gas-phase ligand exchange between SiF₂(CH₃)₂ and Al(CH₃)₃ to form SiF(CH₃)₃ and Al(CH₃)₂F by ωB97M-V//ωB97X-D3(BJ) => Eckart tunneling correction factor for the highest transition state at 100 °C 1, Eckart tunneling correction factor for the highest transition state at 200 °C 1, Eckart tunneling correction factor for the highest transition state at 300 °C 1, Eckart tunneling correction factor for the highest transition state at 400 °C 1
amorphous Ga-Zn oxide (Ga:Zn = 1:5), O atom (bonded to 5 Zn; 3.70 Å from the defect) at interstitial H (charge -1; as a hydroxyl; nearest metals Ga at 2.4 Å, Zn at 2.6 Å, Zn at 2.7 Å, Zn at 2.8 Å and Zn at 2.8 Å) by LAK on r2SCAN geometries (remark: such values missed their lab check; a learned potential made the glass; metals trap two of the electrons, and in HSE06 such forms are almost never as stable as charge +1; includes a lasting rearrangement of the glass) => C_Q (e²qQ/h) of ¹⁷O 2.32 MHz
In-Ga-Zn oxide (amorphous, 2:3:1 metal atomic ratio), O atom (of a hydroxyl; neighbours In at 2.20 Å (which has 6 O), In at 2.24 Å (5 O), In at 2.26 Å (5 O); H at 0.980 Å; 0.98 Å from the defect) at interstitial H (charge +1; as a hydroxyl; nearest metals Zn at 2.5 Å, Ga at 2.6 Å, In at 2.6 Å, In at 2.7 Å and In at 2.7 Å), 1 eV broadening, energies calibrated against the measured ZnO peak by r2SCAN with half a core hole (remark: such values missed their lab check; a learned potential made the glass) => O K-edge onset energy (σ = 0.25 Mb) 533.39 eV, O K-edge XAS centroid (528–548 eV) 539.97 eV, position of the 1st of 2 absorption peaks at the O K edge 535.3 eV, E_peak (O K-edge XAS, 2nd of 2 peaks) 540.1 eV
Mn diffusion along the coincidence interface of Cu(111) with C-terminated 3C-SiC(-1-1-1), surface cell ratio 13:9, misorientation 13.9°, ε1 = -1.4% and ε2 = -1.4% in SiC by DFT (r2SCAN) (remark: this method missed its lab check; an idealized interface) => substitutional Mn energy relative to the most stable Mn site there 0.00 eV, relative energy of the substitutional Mn–vacancy pair on Cu sites, referenced to the most stable Mn state there 0.43 eV